Computed values

Mg2Cd3S4Se [Imm2] by HSE => formation energy -1.05 eV per atom
A15 V₃Au, uniaxial strain ε = -2% along [110] by CHGNet 0.3.0 (machine-learned potential) => energy relative to the unstrained cell 1.148 meV/atom, uniaxial stress, positive in tension -1.435 GPa